With DD-PBE0 on HSE06 geometries, we obtain for the (Ca$_\text{Hf}$ + Nb$_\text{Hf}$) complex in monoclinic hafnium(IV) oxide (P2$_1$/c) (charge -2, spin 1/2, about C1 symmetry, nucleus: Nb with 7 O at 1.95 to 2.27 Å, part of the defect and with the most spin) a local spin population from Voronoi analysis of 0.752 electrons.
Calculations on Zn on Si's site next to interstitial Co in diamond cubic Si (Fd-3m) (charge -1, spin 1, about C3v symmetry, nucleus: Si with 4 Si at 2.36 to 2.39 Å and 1 Co at 2.78 Å, 2.78 Å from the atom with the most spin, mean of 3 alike) with PBEsol on HSE06 geometries yield a local spin population from Voronoi analysis of 0.004 electrons.